DFT results

An ultrathin sheet of BiAsSeTe$_{2}$ was studied in DFT-PBE, where its average in-plane Young's modulus Y$_{2D}$ equals 55.28 N/m. Within r2SCAN+rVV10, PbSiPAs (space group R3m) (at 2 GPa) is found to have a Fermi-surface average of v$_{F}$ of 10.63 10⁵ m/s. Within MACE-MPA-0 (machine-learned potential), Fe$_{3}$Mo$_{3}$N (space group Fd$\bar{3}$m) (uniaxial strain ∥ [110]: -3%) (remark: not the ground state) is found to have a strain energy of 9.370 meV per atom and a longitudinal stress in uniaxial tension (+) or compression (−) of -8.294 GPa. rocksalt hafnium(III) nitride (space group Fm$\bar{3}$m) was studied in vdW-DF-cx (remark: without LO-TO splitting), where its highest-frequency Γ mode without LO–TO splitting equals 510 cm-1. Within DFT-PBEsol, FeMgCaH$_{6}$ (space group F$\bar{4}$3m) (remark: without LO-TO splitting) is found to have a highest-frequency Γ mode without LO–TO splitting of 1808 cm-1. Within PBE+U, TiZrLaLiO$_{6}$ (space group P2/m) is found to have a calculated minimum direct energy gap of 2.686 eV. Within PBE+D3(BJ), ReNbS$_{2}$Se$_{2}$ (space group R3m) (+3% biaxial (0001) strain at constant perpendicular cell length) is found to have a mean NN distance of 2.487 Å, a shortest S–neighbor distance in the first coordination shell of 2.415 Å and a maximum first-shell S–neighbour separation r$_{max}$ of 2.476 Å. TiWO$_{4}$ (space group Cmmm) (uniaxial strain ∥ [001]: +1%) was studied in DFT-PBEsol, where its a equals 6.611 Å, its b-axis lattice constant equals 6.834 Å, its lattice parameter c equals 2.867 Å, its density equals 7.581 g/cm^3, its mean NN distance equals 1.971 Å and its shortest W–neighbor distance in the first coordination shell equals 1.953 Å.